With DFT (r2SCAN), we obtain for Co2Ru3 (I4/mmm, No. 139) (-2.4% axial strain in the [001] direction) (remark: doubtful: it relaxed to a cell whose proportions differ from the given one's by over 8%) an electronic DOS in a window of about ±0.2 eV centered on the Fermi energy of 0.923 states/eV per atom, a spin polarization around the Fermi energy of -18.73 %, a highest spin moment of any atom of 2.073 μB, an orbital part of the moment on the most strongly magnetic element of 0.070 μB, a strain-induced change in total energy of 3.915 meV/atom and a σ (uniaxial, tension positive) of -4.227 GPa.

Calculations on GaZnSr6 (Cmmm, No. 65) with optB86b-vdW yield an electronic DOS in a window of about ±0.2 eV centered on the Fermi energy of 0.826 states/eV per atom.

With DFT-PBEsol, we obtain for BiSr3O6 (R-3, No. 148) (under uniaxial strain of +1% in the [0001] direction, other dimensions fixed) (remark: doubtful: the average over energy may be far from the value at the Fermi level itself, and can even change the other way) an electronic DOS in a window of about ±0.2 eV centered on the Fermi energy of 1.122 states/eV per atom.

Calculations on Al4Co3Ru (P4/mmm, No. 123) with WC yield an electronic DOS in a window of about ±0.2 eV centered on the Fermi energy of 0.389 states/eV per atom.

Calculations on 6R-TaSe2 (R3m) with BEEF-vdW yield an electronic DOS in a window of about ±0.2 eV centered on the Fermi energy of 0.632 states/eV per atom.

With DFT-PBEsol, we obtain for PdHf2As4 (P-4m2, No. 115) (sheared by +1.5% between the [110] and [001] axes) an electronic DOS in a window of about ±0.2 eV centered on the Fermi energy of 0.333 states/eV per atom, a strain-induced change in total energy of 0.825 meV/atom and a τ_shear of 0.974 GPa.

Calculations on Ba2AsVN4 (P4mm, No. 99) (constrained to the Ba2PVN4 lattice) with DFT (r2SCAN) yield an electronic DOS in a window of about ±0.2 eV centered on the Fermi energy of 0.188 states/eV per atom.

With MS1, we obtain for Pt2CaGeSi (P4/nmm, No. 129) an electronic DOS in a window of about ±0.2 eV centered on the Fermi energy of 0.440 states/eV per atom.